DFT results

| Crystal | Symmetry | Case | Functional | Result |
|---|---|---|---|---|
| monoclinic CaO6OsTl2 | No. 12 | Os-189 Mossbauer data | r²SCAN | isomer shift against a source of ¹⁸⁹Ir (Os) -2.43 mm/s |
| K3NaOs2O8 | P-3m1 | 189Os Mössbauer spectrum | r²SCAN | isomer shift against a source of ¹⁸⁹Ir (Os) -1.54 mm/s |
| cubic Ba2LuO6Os | No. 225 | Os-189 Mossbauer data | r²SCAN | isomer shift against a source of ¹⁸⁹Ir (Os) -0.09 mm/s |
| VOs | Pm-3m | 189Os Mössbauer spectrum | r²SCAN | isomer shift against a source of ¹⁸⁹Ir (Os) -1.07 mm/s; quadrupole coupling (Os) 0.00 mm/s |